Simulation summary

According to r2SCAN+U, MnCrTi3(PO4)6 (#1) has a ΔEf of -2.67 eV/atom.
At the DFT-r2SCAN level, CrNi3Pt (#12) shows a ΔEf of -0.09 eV/atom.
At the r2SCAN+U level, Ba2InMoO6 (#166) shows a ΔEf of -2.50 eV/atom.
According to DFT-r2SCAN, YRhAl5 (#123) has a ΔEf of -0.66 eV/atom.